skippenite (Bi2Se2Te) (R-3m), sheet, 1 layer / PBE (remark: doubtful: it includes the strain energy of another functional's geometry) / formation energy per atom: -0.30 eV atom⁻¹
monoclinic ordered KCl0.8I0.2 (C2/m, No. 12), neutral Cl-site vacancy (V_Cl) (site 2 of 2), 30-atom cell / HSE06@PBE / theoretical largest energy gap near the Fermi level: 2.937 eV / theoretical highest occupied to lowest unoccupied eigenvalue gap: 0.527 eV / max. atomic spin moment ms: 0.007 μ_B
trigonal ordered CuIn0.5Al0.5O2 (P-3m1, No. 164) / MACE-MPA-0 (machine-learned potential) / stiffness matrix element C44: 23.81 GPa
rhombohedral GeBiSbTe4 (R3m, No. 160) / optB88-vdW / theoretical E_gap: 0.35 eV [measured: GeBiSbTe4 (trigonal, R-3m): band gap = 0.2 eV]
orthorhombic SrTaNb2O6 (Amm2, No. 38) / r²SCAN+SOC (remark: doubtful: the average over energy may be far from the value at the Fermi level itself, and can even change the other way) / DOS near EF (about ±0.4 eV): 0.279 states/eV per atom
hexagonal lead sulphide (PbS) (P63mc, No. 186), neutral S-site vacancy (V_S), 36-atom cell, Pb-rich / rev-vdW-DF2 (remark: doubtful) / energy of formation: 0.81 eV
rhombohedral Ni2Al5 (R-3m, No. 166) / MACE-MPA-0 (machine-learned potential) / atomic volume: 14.2 Å^3/atom
cubic SrTiO3 (Pm-3m), neutral Sr vacancy, 35-atom cell / PBE / max. atomic spin moment ms: 0.104 μ_B